First-principles data

When PbGe3Si2N8 [Pm] (-3.6% uniaxial strain along [010]) is calculated with PBE+D3, the conduction-band effective mass is 0.35 m₀. When Hf2Sn2S7Se [Cm] is calculated with DFT (r2SCAN), the conduction-band effective mass is 0.27 m₀. We ran DFT (PBEsol) on hexagonal sodium antimonide and found that its conduction-band effective mass is 0.07 m₀. When rhombohedral sodium indate [R-3m, no. 166] (uniaxial strain ε = +2% along [11-20]) is calculated with revPBE+D3(BJ), the conduction-band effective mass is 0.29 m₀. When orthorhombic K2LiS4V [Fddd, no. 70] is calculated with DFT (PBEsol), the conduction-band effective mass is 1.59 m₀. We ran r2SCAN+rVV10 on monoclinic Cd3Ga2O8Sn [Cm, no. 8] (ε_biax = +2.4% in the (001) plane, all other strains zero) and found that its conduction-band effective mass is 0.18 m₀. We ran DFT (r2SCAN) on InGa2AlSb4 [Pmm2] and found that its conduction-band effective mass is 0.04 m₀. We ran r2SCAN+rVV10 on hexagonal cesium magnesium chloride [P63/mmc, no. 194] (uniaxial strain ε = -0.75% along [0001]) and found that its conduction-band effective mass is 0.37 m₀. We ran DFT (r2SCAN) on rhombohedral perovskite potassium niobate (uniaxial strain ε = -0.5% along [11-20]) and found that its conduction-band effective mass is 0.75 m₀. We ran DFT (PBEsol) on monoclinic HfO8Ti3 [C2/m, no. 12] (remark: doubtful) and found that its conduction-band effective mass is 0.91 m₀. We ran vdW-DF2 on rhombohedral Ge3Hf3N8 [R3, no. 146] and found that its conduction-band effective mass is 0.32 m₀. When orthorhombic tridymite (silica) [C2221, no. 20] is calculated with DFT (PBEsol), the conduction-band effective mass is 0.55 m₀. In the lab, SiO2 (amorphous) shows an electron mass of 0.5 m_e (film, tunnelling effective mass, thermally grown thin oxide, Fowler-Nordheim tunnelling).